Calculated properties

| formula | space group | case | theory | remark | result |
|---|---|---|---|---|---|
| tungstenite (WS2) | P63/mmc | Mo_W-C_S associate, 2H polytype, at the measured lattice, charge 0, Cs symmetry, local vibrational mode: the 5th highest of 5, mostly of atoms other than the defect's C, in a phonon gap | r2SCAN meta-GGA | its lab check passed, but had no case like this | harmonic wavenumber 201 cm-1 |
| ferroelectric Pca2_1 Hf0.5Zr0.5O2(001) film sandwiched between N-terminated TiN(111) electrodes under short-circuit conditions | - | ordered-alloy film of 8 cation layers, rocksalt TiN strained to the film lattice, monodomain with sharp interfaces, P relative to cubic fluorite, 1/2 H added per outermost cation at the top interface, P directed away from the top electrode | HSE06 band edges on the r2SCAN+rVV10 line-up | this method missed its lab check; an electrode reconstructed | electron barrier (interface that the polarization points away from) 2.45 eV; electron barrier (interface that the polarization points toward) 4.75 eV; hole barrier (interface that the polarization points away from) 3.38 eV; hole barrier (interface that the polarization points toward) 1.08 eV |
| gas-phase dissociative ionization e⁻ + P(NMe2)3 → P(NMe2)2 + NMe2⁺ (rearranged) + 2 e⁻ | - | - | r2SCAN-D4//ωB97X-D3(BJ) | not checked against measurements | thermochemical threshold energy at 0 K 8.59 eV |
| Ni2Si | Pnma | suspended 0.47 nm diameter [100]-oriented nanowire, 8 atoms/cell, cell formula Ni5Si3 | RPBE on rescaled r2SCAN geometries | functionals differ widely on its moments | largest atomic magnetic moment 0.30 μB; lowest atomic magnetic moment (negative if opposed to the largest) -0.01 μB; net sum of the atomic magnetic moments (per 8-atom cell) 0.64 μB |
| clean Cu2O(111) slab | - | surface O atom (bonded to Cu, and to C and Al of the adsorbate; 1.2 Å above the adsorbate-free surface's top heavy atom) beside reacted AlEt3 (split into C4H10Al (on Cu and O) and C2H5O (with O from the slab, with no bond to the surface)), areal coverage of 0.81 per square nanometer | r2SCAN on r2SCAN+rVV10 geometries | another termination may be more stable; the surface is metastable, as it has a lower form; other products may be lower | Bader charge of O (ground state) -1.30 e; Bader charge of O (with the core hole, counting its charge) -0.79 e |
| clean buckled-dimer Ge(100)-p(2×2) | - | reaction BCl3 → BCl2* + Cl* (dissociative adsorption), 1.28 nm² surface cell | rev-vdW-DF2//r2SCAN+rVV10 | r2SCAN+rVV10 missed its lab check on barriers; a barrierless path may exist | activation barrier (from the adsorbed state) 0.00 eV; transition-state energy (relative to the separated reactants) -0.80 eV; reverse barrier 0.22 eV |
| Ti(OiPr)4 adsorbed on Si0.5Ge0.5(100)-(2×1), with one Cl on each dimer atom | - | molecularly adsorbed at 0.41 per nm² | r2SCAN+rVV10 | not checked against measurements; one random arrangement of the alloy; at best metastable, as a reacted form is lower in r2SCAN+rVV10 | adsorption energy (negative if bound) -0.78 eV |
| interstitial C near the polar-face SiO2/4H-SiC interfaces, model 3 | - | 5.0 Å into the amorphous SiO2 from interface 2, the C face, (000-1), of 4H-SiC against SiO2, bonded to 1 O + 1 Si at charge +2, bonded to 1 O + 2 Si at charge -2, Fermi level at the VBM of 4H-SiC, against graphite | HSE06 hybrid DFT | one site in one model; includes a wider rearrangement of the stack; the defect moves or rebonds away from this site; not checked against measurements | formation energy (charge -2) 12.29 eV |
| O vacancy with added S near the amorphous HfO2/amorphous In2O3 interface | - | a-In2O3 side of interface 1, d = 0.6 Å | HISS | one site in one model; a metastable level in HSE06; the glass itself may hold the carrier; the passivant doesn't stay bonded at the defect; includes a wider rearrangement of the stack; the same calculation in HSE06 missed its lab check | transition level above valence band of amorphous In2O3 (+6/+4) 2.85 eV |
| N diffusion along the coincidence interface of Cu(111) with Al-terminated α-Al2O3(0001) | - | matched at 13:4 surface cells, rotated by 13.9°, Al2O3 strained by -4.2% and -4.2% | r2SCAN meta-GGA | this method missed its lab check; an idealized interface; the cell's two interfaces act on each other across the thin layer | energy of the substitutional N above the most stable state of N there 0.12 eV; energy of the interstitial N above the most stable state of N there 0.00 eV |
| Co | P63/mmc | free-standing 0.79 nm thick (0001) film, 4 atomic layers, with 9.6 Cl atoms/nm² adsorbed in an ordered layer on the top face, 300 K, current along [11-20] | RPBE on rescaled PBEsol geometries | not checked against measurements; a lower magnetic state may have been missed; the adsorbed atoms are so close that they probably repel and overlap | ballistic conductance per width (Fermi level shifted by -0.2 eV) 9.28 G₀/nm; ballistic conductance per width (Fermi level shifted by -0.1 eV) 8.89 G₀/nm; ballistic conductance per width (Fermi level shifted by +0.1 eV) 9.74 G₀/nm; ballistic conductance per width (Fermi level shifted by +0.2 eV) 10.9 G₀/nm |
| isolated S adatom on the clean (010) surface of NiSi (space group Pnma, shortest axis b) | - | - | RPBE | not checked against measurements; probably depends on the cell's size; the thin slab distorts; the surface is metastable, as it has a lower form | adsorption energy from the free atom (negative if bound) -4.364 eV |
| amorphous InGaZnO_x (In/Ga/Zn molar ratio 2/3/1) | - | O atom (bonded to 1 In and 2 Zn at 1.86 to 2.06 Å), quenched structure 3, no defects | r2SCAN with semicore states | such values missed their lab check; a learned potential made the glass | quadrupole coupling C_Q of ¹⁷O 4.61 MHz |
| CH2N adsorbed on Al-terminated D023-ZrAl3(110) | - | - | RPBE//rev-vdW-DF2 | the same calculation in rev-vdW-DF2 missed its lab check | formation energy (against CH4(g), NH3(g) and H2(g)) 1.20 eV |
| amorphous In-Ga-Zn oxide (In:Ga:Zn = 1:1:4) | - | O atom (bonded to 1 In, 2 Ga and 1 Zn at 1.91 to 2.28 Å), defect-free, quenched sample 6 | r2SCAN with semicore states | such values missed their lab check; a learned potential made the glass | quadrupole coupling C_Q of ¹⁷O 2.50 MHz |
| InGaZnO4 in the amorphous state | - | hydroxyl's H at interstitial H (charge -1; with two electrons trapped on metals) | r2SCAN meta-GGA | such values missed their lab check, which had only other elements; a learned potential made the glass; some sites may ionize in a larger cell; some sites aren't minima in HSE06; most sites include a lasting rearrangement of the glass; most sites are probably less stable than at charge +1 | size of the quadrupole coupling C_Q of ²H (mean over 64 sites) 0.242 MHz; size of the quadrupole coupling C_Q of ²H (lowest of 64 sites) 0.149 MHz; size of the quadrupole coupling C_Q of ²H (highest of 64 sites) 0.307 MHz; scatter (1σ) of the size of the quadrupole coupling C_Q of ²H (over 64 sites) 0.038 MHz; size of the quadrupole coupling C_Q of ²H (mean over the 5 sites where its O is bonded to 2 Ga) 0.233 MHz |